Relaxed structures from a DFT study of the etch step (*Ge)2(*GeH)GeCl + H2O(g) → (*Ge)2GeCl(OH) + *GeH2 (H2O breaking the Ge-Ge dimer bond) on Ge(100)-(2×1), with one H on each dimer atom

They can include metastable forms, forms that only their symmetry keeps from distorting, and reference structures, such as a clean host or a free molecule. Many lattices were held, and may come from another functional. Learned potentials proposed many of the starting structures, and made any amorphous part.

A slab (1 Cl, 56 Ge, 25 H and 1 O atoms), relaxed in r2SCAN+rVV10 with the first 32 atoms held:
83
Lattice="11.3135 0 0 0 11.3135 0 0 0 27.5" pbc="T T F"
H 3.677 0.849 6.007
H 9.331 0.846 6
H 4.808 1.98 6.007
H 10.467 1.982 6
H 0.846 3.674 6
H 6.505 3.677 6.007
H 1.982 4.811 6
H 7.637 4.808 6.007
H 3.674 6.503 6
H 9.334 6.505 6.007
H 4.811 7.639 6
H 10.465 7.637 6.007
H 0.849 9.334 6.007
H 6.503 9.331 6
H 1.98 10.465 6.007
H 7.639 10.467 6
Ge 2.828 0 6.937
Ge 8.485 0 6.937
Ge 0 2.828 6.937
Ge 5.657 2.828 6.937
Ge 2.828 5.657 6.937
Ge 8.485 5.657 6.937
Ge 0 8.485 6.937
Ge 5.657 8.485 6.937
Ge 1.414 1.414 8.352
Ge 7.071 1.414 8.352
Ge 4.243 4.243 8.352
Ge 9.899 4.243 8.352
Ge 1.414 7.071 8.352
Ge 7.071 7.071 8.352
Ge 4.243 9.899 8.352
Ge 9.899 9.899 8.352
Ge 11.289 0.023 9.763
Ge 2.811 2.849 9.766
Ge 8.508 2.803 9.765
Ge 0.025 5.633 9.761
Ge 5.634 5.676 9.762
Ge 2.847 8.464 9.765
Ge 8.463 8.508 9.763
Ge 5.68 11.294 9.763
Ge 4.244 1.413 11.101
Ge 7.066 4.236 11.095
Ge 9.903 7.071 11.088
Ge 1.411 9.901 11.095
Ge 9.899 1.413 11.269
Ge 1.413 4.238 11.262
Ge 4.241 7.065 11.262
Ge 7.074 9.905 11.261
Ge 8.491 5.65 12.448
Ge 5.661 2.823 12.482
Ge 0.001 8.481 12.462
Ge 2.828 11.31 12.462
Ge 8.484 0 12.738
Ge 0.007 2.822 12.73
Ge 2.822 5.653 12.73
Ge 5.648 8.496 12.711
Ge 1.502 1.33 14.026
Ge 4.288 4.137 14.04
Ge 9.828 4.325 14.017
Ge 7.169 7.021 13.987
Ge 1.333 7.152 14.027
Ge 9.985 9.815 14.023
Ge 4.166 9.984 14.021
Ge 6.984 1.482 14.054
Ge 6.209 5.128 15.201
Ge 5.123 0.513 15.321
Ge 3.353 2.272 15.328
Ge 7.98 3.349 15.289
Ge 10.783 6.186 15.29
Ge 9.018 7.955 15.289
Ge 2.31 9.01 15.286
Ge 0.538 10.776 15.284
H 5.499 0.063 16.746
H 8.369 3.042 16.747
H 11.15 5.798 16.741
H 8.611 8.334 16.73
H 2.691 8.626 16.733
H 0.152 11.158 16.732
H 2.926 2.668 16.754
Cl 5.694 5.823 17.249
O 5.604 2.639 17.727
H 5.546 3.6 17.842
H 6.451 2.404 18.118

A slab (1 Cl, 56 Ge, 25 H and 1 O atoms), relaxed in r2SCAN+rVV10 with the first 32 atoms held:
83
Lattice="11.3135 0 0 0 11.3135 0 0 0 27.5" pbc="T T F"
H 3.677 0.849 6.007
H 9.331 0.846 6
H 4.808 1.98 6.007
H 10.467 1.982 6
H 0.846 3.674 6
H 6.505 3.677 6.007
H 1.982 4.811 6
H 7.637 4.808 6.007
H 3.674 6.503 6
H 9.334 6.505 6.007
H 4.811 7.639 6
H 10.465 7.637 6.007
H 0.849 9.334 6.007
H 6.503 9.331 6
H 1.98 10.465 6.007
H 7.639 10.467 6
Ge 2.828 0 6.937
Ge 8.485 0 6.937
Ge 0 2.828 6.937
Ge 5.657 2.828 6.937
Ge 2.828 5.657 6.937
Ge 8.485 5.657 6.937
Ge 0 8.485 6.937
Ge 5.657 8.485 6.937
Ge 1.414 1.414 8.352
Ge 7.071 1.414 8.352
Ge 4.243 4.243 8.352
Ge 9.899 4.243 8.352
Ge 1.414 7.071 8.352
Ge 7.071 7.071 8.352
Ge 4.243 9.899 8.352
Ge 9.899 9.899 8.352
Ge 11.287 0.024 9.762
Ge 8.504 2.806 9.766
Ge 2.81 2.85 9.766
Ge 0.024 5.633 9.76
Ge 5.633 5.678 9.763
Ge 2.848 8.463 9.764
Ge 8.46 8.511 9.762
Ge 5.678 11.297 9.762
Ge 4.247 1.418 11.102
Ge 7.065 4.24 11.098
Ge 9.902 7.073 11.083
Ge 1.411 9.902 11.09
Ge 9.896 1.415 11.267
Ge 1.415 4.242 11.262
Ge 4.243 7.068 11.263
Ge 7.071 9.908 11.261
Ge 8.493 5.653 12.447
Ge 2.826 -0.001 12.456
Ge 5.665 2.824 12.486
Ge 0 8.483 12.457
Ge 8.483 0.002 12.738
Ge 0.004 2.828 12.724
Ge 2.824 5.657 12.73
Ge 5.649 8.497 12.712
Ge 1.496 1.332 14.017
Ge 4.293 4.144 14.042
Ge 9.822 4.323 14.013
Ge 7.169 7.02 13.988
Ge 1.331 7.154 14.023
Ge 9.982 9.814 14.019
Ge 4.161 9.985 14.016
Ge 6.992 1.488 14.062
Ge 6.218 5.124 15.205
Ge 5.123 0.511 15.312
Ge 3.352 2.271 15.314
Ge 7.989 3.347 15.305
Ge 10.784 6.182 15.283
Ge 9.021 7.954 15.287
Ge 2.303 9.015 15.282
Ge 0.532 10.782 15.279
H 5.478 0.055 16.743
H 2.922 2.657 16.746
H 11.158 5.796 16.733
H 8.618 8.332 16.729
H 2.682 8.635 16.731
H 0.15 11.163 16.728
H 8.377 3.046 16.757
Cl 5.697 5.814 17.255
O 5.786 2.643 17.683
H 5.692 3.592 17.854
H 5.188 2.217 18.304

A slab (1 Cl, 56 Ge, 25 H and 1 O atoms), relaxed in r2SCAN+rVV10 with the first 32 atoms held:
83
Lattice="11.3135 0 0 0 11.3135 0 0 0 27.5" pbc="T T F"
H 3.677 0.849 6.007
H 9.331 0.846 6
H 4.808 1.98 6.007
H 10.467 1.982 6
H 0.846 3.674 6
H 6.505 3.677 6.007
H 1.982 4.811 6
H 7.637 4.808 6.007
H 3.674 6.503 6
H 9.334 6.505 6.007
H 4.811 7.639 6
H 10.465 7.637 6.007
H 0.849 9.334 6.007
H 6.503 9.331 6
H 1.98 10.465 6.007
H 7.639 10.467 6
Ge 2.828 0 6.937
Ge 8.485 0 6.937
Ge 0 2.828 6.937
Ge 5.657 2.828 6.937
Ge 2.828 5.657 6.937
Ge 8.485 5.657 6.937
Ge 0 8.485 6.937
Ge 5.657 8.485 6.937
Ge 1.414 1.414 8.352
Ge 7.071 1.414 8.352
Ge 4.243 4.243 8.352
Ge 9.899 4.243 8.352
Ge 1.414 7.071 8.352
Ge 7.071 7.071 8.352
Ge 4.243 9.899 8.352
Ge 9.899 9.899 8.352
Ge 11.289 0.026 9.763
Ge 8.509 2.807 9.765
Ge 2.803 2.853 9.763
Ge 0.018 5.635 9.762
Ge 5.637 5.68 9.763
Ge 2.851 8.466 9.764
Ge 8.464 8.504 9.765
Ge 5.678 11.291 9.76
Ge 4.24 1.412 11.086
Ge 7.078 4.247 11.098
Ge 9.899 7.067 11.101
Ge 1.413 9.904 11.091
Ge 9.899 1.417 11.268
Ge 1.408 4.243 11.262
Ge 4.248 7.074 11.262
Ge 7.071 9.901 11.26
Ge 5.663 2.822 12.448
Ge 2.829 0.002 12.46
Ge 8.493 5.649 12.484
Ge 0.004 8.485 12.457
Ge -0.001 2.831 12.737
Ge 2.82 5.667 12.712
Ge 5.658 8.493 12.73
Ge 8.486 11.31 12.726
Ge 1.5 1.335 14.023
Ge 6.99 1.491 14.018
Ge 4.3 4.149 13.989
Ge 7.172 7.022 14.036
Ge 1.33 7.151 14.018
Ge 9.989 9.821 14.017
Ge 4.159 9.985 14.025
Ge 9.833 4.326 14.06
Ge 6.189 5.106 15.214
Ge 5.129 0.533 15.289
Ge 3.361 2.301 15.288
Ge 7.967 3.335 15.296
Ge 10.81 6.185 15.321
Ge 9.051 7.959 15.299
Ge 2.3 9.01 15.284
Ge 0.537 10.784 15.284
H 5.516 0.158 16.739
H 2.982 2.701 16.731
H 8.652 8.383 16.735
H 2.68 8.629 16.733
H 0.148 11.163 16.732
H 8.275 2.946 16.752
H 11.251 5.831 16.75
Cl 5.485 5.614 17.25
O 8.696 5.617 17.781
H 8.245 6.462 17.893
H 8.02 4.978 18.036

A slab (1 Cl, 56 Ge, 25 H and 1 O atoms), relaxed in r2SCAN+rVV10 with the first 32 atoms held:
83
Lattice="11.3135 0 0 0 11.3135 0 0 0 27.5" pbc="T T F"
H 3.677 0.849 6.007
H 9.331 0.846 6
H 4.808 1.98 6.007
H 10.467 1.982 6
H 0.846 3.674 6
H 6.505 3.677 6.007
H 1.982 4.811 6
H 7.637 4.808 6.007
H 3.674 6.503 6
H 9.334 6.505 6.007
H 4.811 7.639 6
H 10.465 7.637 6.007
H 0.849 9.334 6.007
H 6.503 9.331 6
H 1.98 10.465 6.007
H 7.639 10.467 6
Ge 2.828 0 6.937
Ge 8.485 0 6.937
Ge 0 2.828 6.937
Ge 5.657 2.828 6.937
Ge 2.828 5.657 6.937
Ge 8.485 5.657 6.937
Ge 0 8.485 6.937
Ge 5.657 8.485 6.937
Ge 1.414 1.414 8.352
Ge 7.071 1.414 8.352
Ge 4.243 4.243 8.352
Ge 9.899 4.243 8.352
Ge 1.414 7.071 8.352
Ge 7.071 7.071 8.352
Ge 4.243 9.899 8.352
Ge 9.899 9.899 8.352
Ge 11.289 0.023 9.763
Ge 8.505 2.806 9.765
Ge 2.809 2.851 9.766
Ge 0.024 5.634 9.759
Ge 5.633 5.678 9.763
Ge 2.848 8.463 9.764
Ge 8.461 8.511 9.761
Ge 5.678 11.296 9.761
Ge 4.246 1.417 11.101
Ge 7.067 4.239 11.097
Ge 9.904 7.074 11.083
Ge 1.412 9.9 11.091
Ge 9.898 1.415 11.266
Ge 1.413 4.242 11.262
Ge 4.243 7.068 11.262
Ge 7.07 9.906 11.259
Ge 8.496 5.652 12.445
Ge 5.663 2.825 12.483
Ge 0.001 8.483 12.458
Ge 2.828 11.311 12.456
Ge 8.482 0.001 12.735
Ge 0.005 2.825 12.725
Ge 2.824 5.657 12.729
Ge 5.648 8.497 12.712
Ge 1.502 1.333 14.017
Ge 4.288 4.139 14.04
Ge 9.824 4.323 14.014
Ge 7.172 7.022 13.982
Ge 1.332 7.153 14.023
Ge 9.983 9.817 14.019
Ge 4.163 9.985 14.017
Ge 6.986 1.482 14.057
Ge 6.213 5.129 15.197
Ge 5.118 0.513 15.316
Ge 3.349 2.272 15.323
Ge 7.98 3.349 15.293
Ge 10.782 6.185 15.284
Ge 9.019 7.957 15.285
Ge 2.304 9.015 15.282
Ge 0.534 10.782 15.276
H 5.49 0.054 16.739
H 2.919 2.664 16.749
H 8.376 3.047 16.748
H 11.154 5.801 16.735
H 8.615 8.335 16.728
H 2.681 8.638 16.732
H 0.151 11.163 16.726
Cl 5.696 5.827 17.246
O 5.616 2.649 17.693
H 5.607 3.607 17.84
H 6.353 2.327 18.221

A slab (1 Cl, 56 Ge, 25 H and 1 O atoms), relaxed in r2SCAN+rVV10 with the first 32 atoms held:
83
Lattice="11.3135 0 0 0 11.3135 0 0 0 27.5" pbc="T T F"
H 3.677 0.849 6.007
H 9.331 0.846 6
H 4.808 1.98 6.007
H 10.467 1.982 6
H 0.846 3.674 6
H 6.505 3.677 6.007
H 1.982 4.811 6
H 7.637 4.808 6.007
H 3.674 6.503 6
H 9.334 6.505 6.007
H 4.811 7.639 6
H 10.465 7.637 6.007
H 0.849 9.334 6.007
H 6.503 9.331 6
H 1.98 10.465 6.007
H 7.639 10.467 6
Ge 2.828 0 6.937
Ge 8.485 0 6.937
Ge 0 2.828 6.937
Ge 5.657 2.828 6.937
Ge 2.828 5.657 6.937
Ge 8.485 5.657 6.937
Ge 0 8.485 6.937
Ge 5.657 8.485 6.937
Ge 1.414 1.414 8.352
Ge 7.071 1.414 8.352
Ge 4.243 4.243 8.352
Ge 9.899 4.243 8.352
Ge 1.414 7.071 8.352
Ge 7.071 7.071 8.352
Ge 4.243 9.899 8.352
Ge 9.899 9.899 8.352
Ge 11.29 0.024 9.763
Ge 2.833 2.844 9.765
Ge 8.512 2.801 9.763
Ge 0.01 5.641 9.757
Ge 5.628 5.686 9.765
Ge 2.849 8.464 9.766
Ge 8.469 8.482 9.766
Ge 5.673 11.304 9.758
Ge 4.276 1.432 11.134
Ge 7.071 4.244 11.085
Ge 9.883 7.039 11.134
Ge 1.413 9.902 11.094
Ge 1.432 4.258 11.212
Ge 7.055 9.882 11.214
Ge 9.9 1.414 11.268
Ge 4.241 7.076 11.274
Ge 2.835 0.005 12.46
Ge 5.703 2.868 12.52
Ge 8.449 5.61 12.52
Ge 11.31 8.48 12.46
Ge 0.044 2.862 12.669
Ge 2.798 5.667 12.716
Ge 5.649 8.516 12.719
Ge 8.451 11.272 12.67
Ge 1.493 1.358 13.989
Ge 7.006 1.434 14.02
Ge 4.262 4.157 14.025
Ge 9.883 4.307 14.02
Ge 7.16 7.05 14.023
Ge 1.328 7.172 14.041
Ge 9.957 9.822 13.989
Ge 4.143 9.987 14.042
Ge 0.488 10.828 15.226
Ge 5.12 0.529 15.306
Ge 3.342 2.286 15.303
Ge 8.742 2.573 15.302
Ge 10.787 6.194 15.306
Ge 9.029 7.972 15.302
Ge 2.24 9.076 15.289
Ge 5.721 5.595 15.37
H 9.813 1.499 15.558
Cl 4.404 6.911 16.496
H 7.153 4.167 16.57
H 2.953 2.675 16.746
H 8.322 2.995 16.724
H 8.638 8.36 16.744
H 0.108 11.208 16.676
H 5.502 0.157 16.756
O 6.485 4.833 16.786
H 11.157 5.811 16.755
H 2.498 8.818 16.785

A slab (1 Cl, 56 Ge, 25 H and 1 O atoms), relaxed in r2SCAN+rVV10 with the first 32 atoms held:
83
Lattice="11.3135 0 0 0 11.3135 0 0 0 27.5" pbc="T T F"
H 3.677 0.848 6.007
H 9.331 0.846 6
H 4.808 1.98 6.007
H 10.467 1.982 6
H 0.846 3.674 6
H 6.505 3.677 6.007
H 1.982 4.811 6
H 7.637 4.808 6.007
H 3.674 6.503 6
H 9.334 6.505 6.007
H 4.811 7.639 6
H 10.465 7.637 6.007
H 0.848 9.334 6.007
H 6.503 9.331 6
H 1.98 10.465 6.007
H 7.639 10.467 6
Ge 2.828 0 6.937
Ge 8.485 0 6.937
Ge 0 2.828 6.937
Ge 5.657 2.828 6.937
Ge 2.828 5.657 6.937
Ge 8.485 5.657 6.937
Ge 0 8.485 6.937
Ge 5.657 8.485 6.937
Ge 1.414 1.414 8.352
Ge 7.071 1.414 8.352
Ge 4.243 4.243 8.352
Ge 9.899 4.243 8.352
Ge 1.414 7.071 8.352
Ge 7.071 7.071 8.352
Ge 4.243 9.899 8.352
Ge 9.899 9.899 8.352
Ge 11.289 0.024 9.767
Ge 2.833 2.842 9.768
Ge 8.514 2.8 9.767
Ge 0.006 5.641 9.756
Ge 5.631 5.683 9.765
Ge 2.849 8.465 9.765
Ge 8.469 8.482 9.768
Ge 5.673 11.307 9.758
Ge 4.279 1.433 11.142
Ge 7.072 4.244 11.091
Ge 9.88 7.036 11.139
Ge 1.413 9.901 11.097
Ge 1.414 4.246 11.208
Ge 7.065 9.896 11.213
Ge 9.9 1.412 11.277
Ge 4.239 7.075 11.268
Ge 2.836 0.003 12.466
Ge 5.711 2.865 12.533
Ge 8.453 5.603 12.532
Ge 11.305 8.481 12.462
Ge 0.029 2.863 12.689
Ge 2.777 5.665 12.688
Ge 5.65 8.529 12.699
Ge 8.446 11.286 12.693
Ge 1.489 1.348 13.999
Ge 4.221 4.154 13.992
Ge 7.159 7.075 14.002
Ge 1.324 7.161 14.031
Ge 9.965 9.827 13.998
Ge 4.155 9.988 14.041
Ge 7.022 1.46 14.064
Ge 9.858 4.29 14.058
Ge 0.513 10.802 15.248
Ge 5.126 0.533 15.313
H 9.874 1.448 15.343
Ge 3.34 2.285 15.303
Ge 5.721 5.573 15.278
Ge 10.785 6.187 15.305
Ge 9.031 7.972 15.299
Ge 2.27 9.041 15.287
Ge 8.776 2.541 15.37
O 6.661 4.435 16.299
H 2.954 2.696 16.742
H 8.625 8.355 16.742
H 0.137 11.174 16.701
H 5.485 0.155 16.768
H 8.52 2.813 16.848
H 11.166 5.828 16.76
Cl 4.638 6.775 16.761
H 2.571 8.729 16.765
H 6.983 4.862 17.103
